First-principles data

| Compound | Case | Method | Remark | Change in initial-state C 1s binding energy caused by the defect at one atom 0.0 Å from its centre [eV] | Defect-induced Si 2p BE shift without final-state effects (one atom 1.8 Å from the defect center, lower signed value of the 2 site types there) [eV] | Mean defect-induced chemical shift of the silicon 2p binding energy (initial state, 2 atoms, higher-valued of 2 environments at 1.8 Å from the defect centre) [eV] | Change in initial-state O 1s binding energy caused by the defect at one atom 2.9 Å from its centre [eV] | Defect-induced C 1s BE shift without final-state effects (one atom 3.0 Å from the defect center, lower signed value of the 2 site types there) [eV] | Change in C 1s binding energy on introducing the defect (initial-state model, single atom, higher in value of 2 kinds of site 3.0 Å from the defect centre) [eV] |
|---|---|---|---|---|---|---|---|---|---|
| SiO₂/4H-SiC(11̄00) | C dangling bond (backed by three Si) (charge -1; 0.2 Å into the 4H-SiC from the interface; nearest its centre are C at 0.0 Å, Si at 1.8 Å and Si at 1.8 Å) in a stack | PBEsol on HSE06 geometries | atoms' shifts narrowly missed their lab check; one small model of the interface | -1.85 | -1.02 | -0.92 | -0.76 | -0.67 | -0.60 |